SiF₂ elimination from F₂(H₃SiO)Si–SiF₃ | OrbMol (a learned potential, on PBE0 structures) | ΔE_rxn 1.020 eV
O hopping along Si³⁺-AlH(for O)-Ge(for Si⁴⁺) at a Si(110)/SiO2 interface, model C (across 12: Si-O-Si 136°) | PET-MAD (a learned potential) | energy difference for the hop (final minus initial) -0.520 eV
tin impurity occupying silicon site 3 in plane 4, surrounded by 4 Si, at an amorphous Mo₀.₃₃Si₀.₆₇ contact on silicon (sample 2) | r²SCAN (VASP, unrelaxed, k points: 4, spin orbit: False) | segregation energy relative to the bulk -0.08 eV | electron barrier height shift -0.009 eV
insertion SiF(OH) + H₃Si–OH → H₃Si–SiF(OH)–OH | CCSD(T) (PySCF, basis: def2-TZVPD) | well depth of the reactant complex 18.20 kJ/mol